Simulation summary

MgPbS2 (C2/m) by DFT (r2SCAN) → calculated smallest direct gap 2.208 eV
trigonal Na3InCl6 (P-31c) by HSE12s → calculated smallest direct gap 5.567 eV
RbKSe5 (010) (Cm), 16.8 Å slab by HISS → calculated smallest direct gap 2.043 eV
PtS2Cl2 (C2/m), ultrathin sheet, 4L by rVV10 → calculated smallest direct gap 0.823 eV